Calculated properties

| Crystal | Case | Functional | Remark | Infrared intensity (per cell, field normal to the surface) [km/mol] |
|---|---|---|---|---|
| SiO2(101) (α-cristobalite, 4.9 single silanols/nm²) | band of the torsion of OH bonded to Hf (one mode per cell) at the reacting site after the step Hf-O-H* + TiCl4 → Hf-O-TiCl3* + HCl (earlier: HfCl4 binds at O-H and loses Cl as HCl, then H2O replaces the grafted group's Cl with OH, releasing HCl (three times)), 1.6 nm² per periodic cell | PBEsol | not checked against measurements; the product may have lower forms; less sure, as it couples to atoms that were held | 11 |